First-principles data

Q: What does r²SCAN give for CdHgC4N4S4 (I-4)?
A: The highest zone-centre vibration of the computed cell is 2202 cm⁻¹.

Task: estimate the HSE06 result for triclinic CdMgGe2P3As (P1).
Answer: highest zone-centre vibration of the computed cell 385.9 cm⁻¹ and energy of mixing from Cd2Ge2P3As and Mg2Ge2P3As in the C2 structure -1.971 meV/atom

Task: estimate the r2SCAN+D3(BJ)-ATM result for Sc2S3 (P21/m).
Answer: highest zone-centre vibration of the computed cell 390.4 cm⁻¹

Task: estimate the r²SCAN result for orthorhombic rubidium sodium lithium iodide (Rb3NaLiI5) (Imm2).
Answer: highest zone-centre vibration of the computed cell 270.1 cm⁻¹ and energy of mixing from Rb3Li2I5 and Rb3Na2I5 in the Immm structure 5.510 meV/atom

Task: estimate the SevenNet-l3i5 (machine-learned potential) result for tetragonal Ni-Rh-Zr compound NiRh3Zr8 (P422).
Answer: highest zone-centre vibration of the computed cell 219.6 cm⁻¹ and energy of mixing from RhZr2 and NiZr2 in the I4/mcm structure 5.854 meV/atom

Task: estimate the SevenNet-l3i5 (machine-learned potential) result for orthorhombic strontium cadmium fluoride (SrCdF4) (Cmc21).
Answer: highest zone-centre vibration of the computed cell 429.3 cm⁻¹

Q: What does WC give for AgInTeSe (I212121)?
A: The highest zone-centre vibration of the computed cell is 195.4 cm⁻¹ and the energy of mixing from AgInTe2 and AgInSe2 in the I-42d structure is 9.586 meV/atom.

Task: estimate the MACE-MPA-0 (machine-learned potential) result for tetragonal Pt-Ag compound Pt5Ag4 (I4/mmm).
Answer: highest zone-centre vibration of the computed cell 162.8 cm⁻¹

Q: What does MACE-MPA-0 (machine-learned potential) give for tetragonal Hf-Nb-Zn compound Hf2Nb2Zn (I4/mmm)?
A: The highest zone-centre vibration of the computed cell is 190.1 cm⁻¹.

Task: estimate the HSE06 result for orthorhombic AuAgC2N2S2 (Pmn21).
Answer: highest zone-centre vibration of the computed cell 2260 cm⁻¹

Q: What does r2SCAN+D3(BJ)-ATM give for K4BeP2 (R-3m)?
A: The highest zone-centre vibration of the computed cell is 883.0 cm⁻¹.

Q: What does PET-OMat-S (machine-learned potential) give for tetragonal Sc-Pt-Pd compound ScPt2Pd (P4/mmm)?
A: The highest zone-centre vibration of the computed cell is 223.9 cm⁻¹.

Q: What does LDA give for tetragonal OsK2O2Br4 (I4/mmm)?
A: The highest zone-centre vibration of the computed cell is 943.4 cm⁻¹.

Task: estimate the PET-MAD-S 1.6 (machine-learned potential) result for orthorhombic Mg-Ti-Pd compound MgTiPd2 (Immm).
Answer: highest zone-centre vibration of the computed cell 287.8 cm⁻¹

Task: estimate the r2SCAN+D3(BJ)-ATM result for BaCaSnF8 (Cm).
Answer: highest zone-centre vibration of the computed cell 607.2 cm⁻¹ and energy of mixing from Ca2SnF8 and Ba2SnF8 in the C2/m structure 20.58 meV/atom

Q: What does LDA give for tetragonal SiGe3 (I-42d)?
A: The highest zone-centre vibration of the computed cell is 400.5 cm⁻¹.

Task: estimate the MACE-MPA-0 (machine-learned potential) result for cubic cadmium carbide (Cd2C) (Fm-3m).
Answer: highest zone-centre vibration of the computed cell 260.6 cm⁻¹

Q: What does HSE06 give for SrLaF5 (C2/c)?
A: The highest zone-centre vibration of the computed cell is 424.9 cm⁻¹.

Task: estimate the MACE-MPA-0 (machine-learned potential) result for cubic Mn-Ga compound MnGa4 (Im-3m) ((111) in-plane biaxial strain of -1%).
Answer: highest zone-centre vibration of the computed cell 266.7 cm⁻¹, energy relative to the unstrained cell 1.893 meV/atom and mean in-plane stress, positive in tension -1.712 GPa

Task: estimate the r²SCAN result for Cs2K2BeBi2 (R3m).
Answer: highest zone-centre vibration of the computed cell 653.1 cm⁻¹ and energy of mixing from Cs4BeBi2 and K4BeBi2 in the R-3m structure 20.36 meV/atom

Task: estimate the r²SCAN result for monoclinic Sr2SbAs5 (Cm).
Answer: highest zone-centre vibration of the computed cell 239.8 cm⁻¹ and energy of mixing from SrSb3 and SrAs3 in the C2/m structure 5.418 meV/atom

Q: What does r2SCAN+D3(BJ) give for tetragonal HfAgCuMgTe4 (I-4)?
A: The highest zone-centre vibration of the computed cell is 238.9 cm⁻¹.

Q: What does r²SCAN give for orthorhombic rubidium copper iodide (Rb3Cu2I5) (Immm)?
A: The highest zone-centre vibration of the computed cell is 163.2 cm⁻¹.

Q: What does GGA-PBEsol give for RaBa2Se3 (P-3m1) (remark: doubtful: it relaxed to a cell whose proportions differ from the given one's by over 8%)?
A: The highest zone-centre vibration of the computed cell is 151.7 cm⁻¹.

Task: estimate the SevenNet-l3i5 (machine-learned potential) result for tetragonal Lu-Zn-In compound Lu2ZnIn (P4/mmm) (remark: doubtful: it relaxed to a cell whose proportions differ from the given one's by over 8%).
Answer: highest zone-centre vibration of the computed cell 132.1 cm⁻¹

Task: estimate the LDA result for monoclinic Si2STe3 (Cm).
Answer: highest zone-centre vibration of the computed cell 505.4 cm⁻¹

Task: estimate the GGA-PBEsol result for hexagonal strontium calcium arsenide (SrCaAs2) (P-6m2).
Answer: highest zone-centre vibration of the computed cell 226.1 cm⁻¹

Q: What does WC give for orthorhombic PbLi2GeSe2S2 (Fmm2)?
A: The highest zone-centre vibration of the computed cell is 377.8 cm⁻¹ and the energy of mixing from Li2PbGeSe4 and Li2PbGeS4 in the I-42m structure is 1.657 meV/atom.

Q: What does GGA-PBEsol give for rhombohedral LaCaPS (R3m)?
A: The highest zone-centre vibration of the computed cell is 271.3 cm⁻¹.

Task: estimate the r²SCAN result for orthorhombic barium calcium hafnium oxide (BaCa5HfO8) (Immm).
Answer: highest zone-centre vibration of the computed cell 605.4 cm⁻¹ and energy of mixing from Ba6HfO8 and Ca6HfO8 in the Fm-3m structure 62.33 meV/atom

Task: estimate the SevenNet-l3i5 (machine-learned potential) result for monoclinic Ga2Al2In3SbAs6 (Cm).
Answer: highest zone-centre vibration of the computed cell 315.6 cm⁻¹ and energy of mixing from In3Ga4SbAs6 and In3Al4SbAs6 in the Cm structure -5.122 meV/atom

Task: estimate the r²SCAN result for monoclinic silver bismuth oxide (AgBiO2) (C2/m).
Answer: highest zone-centre vibration of the computed cell 590.1 cm⁻¹